Calculated properties

[GLLB-SC] monoclinic Zn8S2Se3Te3 in Pm, (001) biaxial strain, ε = -4.5%: harmonic mean of the directional hole effective masses = 0.281 mₑ
[r²SCAN] orthorhombic hafnium titanate in Pmn2_1, at a pressure of 20 GPa: harmonic mean of the directional hole effective masses = 3.384 mₑ
[LDA] orthorhombic zinc metasilicate in Ibam, under uniaxial strain of +0.5% in the [010] direction: harmonic mean of the directional hole effective masses = 1.628 mₑ
[r²SCAN] monoclinic CdSnGe2O7 in C2, (001) biaxial strain, ε = -2.4%: harmonic mean of the directional hole effective masses = 2.223 mₑ, strain energy = 8.544 meV/atom, average in-plane normal stress (+ tensile, − compressive) = -4.294 GPa
[PBEsol] monoclinic AlScSi2O7 in C2 (remark: doubtful): harmonic mean of the directional hole effective masses = 2.774 mₑ
[PBEsol] monoclinic NaMgBO3 in C2/c, under uniaxial strain of +1% in the [100] direction (remark: doubtful): harmonic mean of the directional hole effective masses = 1.579 mₑ
[r²SCAN] KScSn2O6 in Amm2, on the lattice of KScTi2O6: harmonic mean of the directional hole effective masses = 1.568 mₑ
[PBE] trigonal zinc silicon nitride in P3m1: harmonic mean of the directional hole effective masses = 0.584 mₑ, shear modulus (VRH average) = 91.12 GPa, isotropic Young's modulus in the Voigt–Reuss–Hill (VRH) scheme = 231.1 GPa, elastic stiffness c11 = 298.7 GPa, elastic stiffness c12 = 112.7 GPa
[PBE] YScAlN3 in I4mm: harmonic mean of the directional hole effective masses = 0.410 mₑ
[r²SCAN] orthorhombic Na4SSe in Amm2, cell parameters taken from Ag4SSe: harmonic mean of the directional hole effective masses = 0.645 mₑ
[vdW-DF-C09] trigonal La2MoO6 in P-31m: harmonic mean of the directional hole effective masses = 1.083 mₑ
[PBE] triclinic SnGeSi2O8 in P1, (001) biaxial strain, ε = +1% (remark: doubtful): harmonic mean of the directional hole effective masses = 2.916 mₑ
[PBE+U] monoclinic HfSiN2O in P2_1, cell parameters taken from GeSiN2O: harmonic mean of the directional hole effective masses = 1.477 mₑ
[mBJ] orthorhombic ScB3N4 in Imm2, at a pressure of 3 GPa (remark: doubtful): harmonic mean of the directional hole effective masses = 0.886 mₑ
[mBJ] monoclinic ScInAl2N4 in P2/m (remark: doubtful): harmonic mean of the directional hole effective masses = 0.628 mₑ
[PBE] NaHZnP2O7 in P-1, +3% uniaxial strain along [100] (remark: doubtful): harmonic mean of the directional hole effective masses = 5.300 mₑ
[LDA] delafossite ScCuO2 in R-3m, at a pressure of 6 GPa (remark: doubtful): harmonic mean of the directional hole effective masses = 0.831 mₑ
[PBE+D3] Al2B2N3As in Pmm2 (remark: doubtful): harmonic mean of the directional hole effective masses = 1.410 mₑ
[PBEsol] Hg2Mg3S4Se in R3m, +1% biaxial strain in the (0001) plane (remark: doubtful: the gap is so narrow that the bands may be inverted): harmonic mean of the directional hole effective masses = 0.172 mₑ
[GLLB-SC] In2Ga2SSe3, sheet, biaxially strained in plane by +0.75% (remark: doubtful): harmonic mean of the directional hole effective masses = 2.884 mₑ
[LDA] SnGeO2 in P4mm: harmonic mean of the directional hole effective masses = 1.070 mₑ
[GLLB-SC] 3C-SiC in F-43m, +3% uniaxial strain along [110]: harmonic mean of the directional hole effective masses = 0.537 mₑ; vs expt.: unstrained SiC (3C, F-43m): hole mass = 0.45 m_e
[PBE] tetragonal YInAl2N4 in P4/mmm (remark: doubtful): harmonic mean of the directional hole effective masses = 0.721 mₑ
[LAK] monoclinic In2GaAlN4 in Cm: harmonic mean of the directional hole effective masses = 0.388 mₑ
[GLLB-SC] orthorhombic dirubidium trisulfide in Cmc2_1 (remark: doubtful): harmonic mean of the directional hole effective masses = 4.619 mₑ
[SCAN] WMo2S4Se2 in P3m1, +2.25% uniaxial strain along [1-100]: harmonic mean of the directional hole effective masses = 0.852 mₑ
[r²SCAN] Ca2LaTaO6 in Pmm2, at 2 GPa (remark: doubtful): harmonic mean of the directional hole effective masses = 3.129 mₑ
[PBEsol+U] WMoO6, sheet, +1.5% uniaxial strain along a shortest lattice vector, other dimensions held: harmonic mean of the directional hole effective masses = 1.198 mₑ
[r²SCAN] tetragonal magnesium dihydride, at a pressure of 8 GPa: harmonic mean of the directional hole effective masses = 1.001 mₑ
[PBE+D3(BJ)] PCl5 in P21/c (remark: doubtful): harmonic mean of the directional hole effective masses = 3.708 mₑ
[PBEsol] monoclinic GeZrO4 in P2_1/m, under uniaxial strain of +1% in the [010] direction (remark: doubtful): harmonic mean of the directional hole effective masses = 2.850 mₑ
[PBE] rhombohedral Y4CdAs4S in R3m: harmonic mean of the directional hole effective masses = 1.773 mₑ